DFT results

ZrP2O6F2 in P-3, neutral F interstitial, 33-atom cell / MVS (remark: doubtful: the moment doesn't fit the electron count, so bands are partly filled on this k-mesh) / net spin moment of the cell: 0.787 μB / largest spin moment on one atom: 0.087 μB
orthorhombic Tl₃FrI₄ in Cmmm, orthorhombic, Cd at the Tl position (site 1 of 2), 1 of 12 replaced / r2SCAN / net spin moment of the cell: 1 μB / largest spin moment on one atom: 0.520 μB